compound; space group; theory; result
scandium iridium oxide (Sc₃IrO); Cmcm; DFT (r2SCAN); "elongation of the equilibrium shape 1.12; flatness of the equilibrium shape 1.06; share of the equilibrium shape on its main form of face 26 %; mean surface energy of the equilibrium shape 1.396 J/m²; formation energy of a 5 nm particle -1.602 eV per atom; sphericity of the equilibrium shape 0.95"
yttrium sulfide (Y₂S); P4/nmm; DFT (r2SCAN); "elongation of the equilibrium shape 1; flatness of the equilibrium shape 1.287; share of the equilibrium shape on its main form of face 48 %; mean surface energy of the equilibrium shape 0.82 J/m²; formation energy of a 5 nm particle -1.322 eV per atom"
Cu-Sn compound Cu₈Sn; I4/mmm; r2SCAN+rVV10; "elongation of the equilibrium shape 1.04; flatness of the equilibrium shape 1; share of the equilibrium shape on its main form of face 44 %; mean surface energy of the equilibrium shape 1.57 J/m²; formation energy of a 5 nm particle 0.183 eV per atom; sphericity of the equilibrium shape 0.95"